Computed values

Task: estimate the DFT-r2SCAN result for cubic YScAgIn intermetallic (#216).
Answer: average net Bader charge per Y atom 1.56 e, average net Bader charge per Sc atom 1.46 e, average net Bader charge per Ag atom -1.35 e and average net Bader charge per In atom -1.68 e

Q: What does r2SCAN+rVV10 give for hexagonal Cs₃Er₂I₉ (cesium erbium iodide) (#194)?
A: The average net Bader charge per Cs atom is 0.85 e, the average net Bader charge per Er atom is 1.87 e and the average net Bader charge per I atom is -0.70 e.

Q: What does DFT-r2SCAN give for cubic Ca₃Pd₂₀Si₆ (calcium palladium silicide) (#225)?
A: The average net Bader charge per Ca atom is 1.41 e, the average net Bader charge per Pd atom is -0.48 e and the average net Bader charge per Si atom is 0.88 e.

Q: What does DFT-r2SCAN give for monoclinic CsSb₂F₇ (#15)?
A: The average net Bader charge per Cs atom is 0.95 e, the average net Bader charge per Sb atom is 2.23 e and the average net Bader charge per F atom is -0.77 e.

Task: estimate the DFT-r2SCAN result for orthorhombic Mg₅In₆Al intermetallic (#71).
Answer: average net Bader charge per Mg atom 1.44 e, average net Bader charge per In atom -1.16 e and average net Bader charge per Al atom -0.22 e

Task: estimate the DFT-r2SCAN result for monoclinic Bi₂Ca₂O₂Se₃ (#12).
Answer: average net Bader charge per Ca atom 1.58 e, average net Bader charge per Bi atom 1.33 e, average net Bader charge per O atom -1.35 e and average net Bader charge per Se atom -1.05 e

Q: What does DFT-r2SCAN give for tetragonal Sc₂RuInC (scandium ruthenium indium carbide) (#123)?
A: The average net Bader charge per Sc atom is 1.57 e, the average net Bader charge per Ru atom is -0.49 e, the average net Bader charge per In atom is -0.99 e and the average net Bader charge per C atom is -1.65 e.

Q: What does DFT-r2SCAN give for tetragonal LaTa₂Ru₂ intermetallic (#139)?
A: The average net Bader charge per La atom is 1.44 e, the average net Bader charge per Ta atom is 0.93 e and the average net Bader charge per Ru atom is -1.66 e.